TaN (tantalum mononitride) (P-6m2, hexagonal) (WC-type structure, in uniaxial strain normal to (10-10), lateral lattice held) was studied in DFT-r2SCAN, where its true tensile stress (at 18% tensile strain) equals 65.0 GPa, its true tensile stress (at 21% tensile strain) equals 64.5 GPa and its true tensile stress (at 24% tensile strain) equals 58.6 GPa.
Within DFT-r2SCAN, NiAl (nickel monoaluminide) (Pm-3m, cubic) (under a constant hydrostatic pressure of 4 GPa, in tension along [100], other stresses relaxed, stress and strain counted from the hydrostatic state) is found to have a true tensile stress (at 30% tensile strain) of 21.2 GPa, a true tensile stress (at 32.5% tensile strain) of 24.9 GPa, a true tensile stress (at 35% tensile strain) of 28.7 GPa and a true tensile stress (at 37.5% tensile strain) of 32.3 GPa.